Simulation summary

Task: estimate the DFT (PBE) result for aluminium nitride (AlN) (F$\bar{4}$3m) (+1% [001] uniaxial strain).
Answer: strain energy E$_{s}$ 0.595 meV atom⁻¹ and uniaxial stress (tension positive) 1.859 GPa